Crystal; System; Functional; Remark; Ionisation energy (mean of both faces) [eV]; Electron affinity (mean of both faces) [eV]; Calculated band gap (counting any surface states) [eV]
free-standing (-111) slab of monoclinic (P21/c) HfO2 with 6 cation layers; bare; one-shot HSE06 on r2SCAN+rVV10 orbitals and geometries; "not checked against measurements; the k-mesh can miss a band edge"; 7.60; 2.20; 5.41
a free-standing (-101) film of 6 cation layers cut from monoclinic (P21/c) Hf0.5Zr0.5O2; Hf and Zr in alternate planes, bare; HSE06 on r2SCAN+rVV10 geometries; "not checked against measurements; the k-mesh can miss a band edge"; 7.49; 1.77; 5.72
unsupported 3-cation-layer (100) slab cleaved from ferroelectric o-ZrO2 (Pca21); polar axis c, bare; one-shot HSE06 on r2SCAN+rVV10 orbitals and geometries; "not checked against measurements; the film left that phase as it relaxed, and what it became depends on the search; the k-mesh can miss a band edge"; 8.39; 3.17; 5.22